Y2PtAl6Ge4 in R-3m, No. 166, Si substitutional on Ge (7-fold site), 1 in 16 by HSE06 → mean density of states in a window of roughly ±0.4 eV centred on EF 0.184 states/eV per atom
MnAt2 in C2/m, No. 12, neutral missing At atom, 36-atom cell by HSE06 → largest single-site spin moment (m_max) 4.563 μ_B
ScRhCoSi2 in I-4m2, (100) surface, 7.7 Å film by PBEsol → E_vac − EF 4.49 eV
SnGeIn4Se8 in R3m, No. 160 by mBEEF → mean density of states in a window of roughly ±0.4 eV centred on EF 0.223 states/eV per atom